Simulation summary

formula, symmetry, case, method, remark, result, experimental value
Mg3Y3Au2Al, No. 189, -, r2SCAN meta-GGA, -, density of states within about 0.4 eV of the Fermi level 0.601 states/eV per atom, -
Nb4WGe3, I4/mcm, "(101) surface, 11.4 Å film", HSE06 hybrid DFT, doubtful: it includes the strain energy of another functional's geometry, surface energy 2.07 J/m2, -
CaZn3Ge2, C2/m, "(001) surface, 13.5 Å film", HSE06 hybrid DFT, -, theoretical band gap 0.00 eV, -
In8PAs7, No. 8, "Se(As) (site 4 of 7), 1 in 21", r2SCAN meta-GGA, -, lattice constant a 7.490 Å; lattice constant b 4.319 Å; lattice constant c 28.20 Å; mean distance from the doped site to its 4 nearest neighbours 2.751 Å; change in volume per atom 0.975 %, -
Ti5AuIn4, P4/mmm, "neutral In-on-Ti antisite (site 2 of 3), 40-atom cell", r2SCAN meta-GGA, -, mean outward shift of the defect site's first shell of neighbours 0.052 Å; largest shift of a host atom 0.120 Å, -
strontium aluminum niobate, No. 87, -, MGGAC, -, theoretical widest gap near the Fermi level 3.691 eV; theoretical gap between filled and empty levels 3.691 eV, -
MgNiO2, No. 187, -, AM05+U, "doubtful: the run may have ended in a false, metastable or unconverged electronic or spin state", theoretical band gap 0.00 eV, -
MnRu2Sb, No. 225, -, DFT (PBEsol), -, volume 14.6 Å³/atom, -
Cs2O8IBr, I-4m2, -, WC, doubtful: it includes the strain energy of another functional's geometry, energy of formation -0.51 eV/atom, -
VSn4S5Se5, No. 156, "neutral Li(i), 45-atom cell", DFT-LDA, -, density of states within about 0.4 eV of the Fermi level 0.324 states/eV per atom; spin polarisation near the Fermi level 47.44 %, -
Pb2CN2BrCl, No. 8, -, HSE06 hybrid DFT, -, energy of formation -0.45 eV/atom, -
BaIn2Te4, No. 97, "neutral Te(In), 28-atom cell", HSE06 hybrid DFT, -, mean outward shift of the defect site's first shell of neighbours 0.178 Å; largest shift of a host atom 0.230 Å, -
Ti6Co5Cu, No. 71, -, DFT (PBEsol), doubtful: it relaxed to a cell whose proportions differ from the given one's by over 8%, density of states within about 0.4 eV of the Fermi level 1.124 states/eV per atom; spin polarisation near the Fermi level 11.72 %; largest spin moment on one atom 0.781 μB, -
Pd3NiSb8, No. 148, -, r2SCAN meta-GGA, -, lattice constant a 9.129 Å; lattice constant c 11.21 Å; density 8.321 g/cm³; mean distance to the nearest neighbour 2.631 Å; shortest distance between two atoms 2.600 Å, -
LaO, I-43m, -, HSE06 hybrid DFT, -, theoretical band gap 0.00 eV, "LaO (NaCl type, Fm-3m): band gap = 0 eV (metallic, no gap)"
Ni7Zn3, No. 12, "(100) surface, 12.4 Å film", optB88-vdW, doubtful: it includes the strain energy of another functional's geometry, surface energy 2.37 J/m2, -